Simulation summary

formula, space group, method, remark, result
PInO3, Cmc21, DFT-HSE06, doubtful, hole effective mass (harmonic mean over directions) 1.997 m_0
SrRu2Ga3, P6/mmm, DFT-r2SCAN, -, crystal density 7.551 g cm⁻³; mean NN distance 2.674 angstrom; length of lattice vector a 5.700 angstrom; c-axis length 3.899 angstrom; mean distance d_avg of the 18 nearest atoms from the Sr site 3.399 angstrom